Computed values

compound; symmetry; case; experiment; method; result
tetragonal AgGaS2 (110); -; t_film = 14.0 Å; bulk AgGaS2 (I-42d): band gap = 2.56 eV; PBE0@PBE; theoretical bandgap energy 3.4 eV
Pd8Sn3PbGe4; Cm; -; -; PET-OMAD-S (machine-learned potential); enthalpy of formation -0.5 eV/atom
Hf4C3N; R-3m; -; -; DFT (PBE); D(E) averaged from about 0.4 eV below to about 0.4 eV above EF 0.152 states/eV per atom
PdRuSi4 (11-20); R-3m; t_film = 4.0 Å; -; r2SCAN meta-GGA; work function 4.7 eV